Calculated properties

At the PBEsol level, a neutral O vacancy (site 3 of 4) in CrPb2O5 [C2/m] (32-atom cell) (remark: doubtful: it relaxed to a cell whose proportions differ from the given one's by over 8%) shows a net μ$_{spin}$ per cell of 2 μ_B and a maximum spin magnetic moment on a single atom of 0.736 μ_B. According to PBE0@PBE, CdZnS$_2$ [P3m1] has a computed E$_g$ of 3.19 eV. At the HSEsol level, Sn on the Sb site ($\mathrm{Sn_{Sb}}$) in a sheet of InSbSe$_2$Te (25% Sn doping) (remark: doubtful) shows a net μ$_{spin}$ per cell of 0.500 μ_B and a maximum spin magnetic moment on a single atom of 0.092 μ_B. According to r2SCAN, the neutral Ga vacancy ($\mathrm{V_{Ga}}$) (site 4 of 5) in Ga$_5$PAs$_4$ [Cm] (30-atom simulation cell, with respect to the elemental phases) (remark: doubtful: it includes the strain energy of another functional's geometry) has a defect formation enthalpy ΔH$_f$ of 3.71 eV.